compound & theory & remark & result \\
\hline
L10 MnPt(001)/tetragonal Cu$_2$ZnGeSe$_4$(001) & r2SCAN+rVV10 & this method failed a lab check: work of separation & interface separation energy 1.94 J m-2 \\
tetragonal Zr$_3$Ge(110)/cubic MgPd(110) & r2SCAN+rVV10 & - & interface separation energy 2.98 J m-2; minimum distance across the interface d$_{min}$ 2.65 Å; contact potential difference V$_{CPD}$ -0.440 eV \\
cubic PrN(100)/hexagonal AlN(11-20) & r2SCAN+rVV10 & - & interface separation energy 2.81 J m-2; minimum distance across the interface d$_{min}$ 2.04 Å; dipole-induced potential shift at the interface -2.76 eV \\
Ta(110)/Ti-terminated Ti$_2$SnC(0001) (211 MAX structure) interface & r2SCAN+rVV10 & - & work of interfacial separation per unit area 4.66 J m-2; adhesion work (no more than twice the surface energy of the metal) 4.66 J m-2; equilibrium wetting angle θ$_{eq}$ 51.0 degrees; interface distance d$_{int}$ 2.46 Å \\